DFT results

The initial uptake of tetrakis(dimethylamido)hafnium after the inhibitor (dimethylamino)trimethylsilane (100 Pa; a full layer wherever it stays) on bare W(110) versus amorphous Si3N4 with 4.3 NH2 and 4.3 NH per nm² (precursor at 10 Pa) was studied in transition-state theory on r2SCAN+rVV10 (no better than guessing on published processes) (remark: this method missed its lab check on sticking probabilities; first steps on ideal surfaces, not a film's selectivity; one patch of a glass that a learned potential made; the slab has a lower form; this approach missed its lab check on selectivity; uptake on W(110) may be too high), where its log10 of the uptake rate on W(110) over that on Si3N4 (150 °C) equals -10.8, its log10 of the uptake rate on W(110) over that on Si3N4 (250 °C) equals -9.1 and its log10 of the uptake rate on W(110) over that on Si3N4 (350 °C) equals -7.7.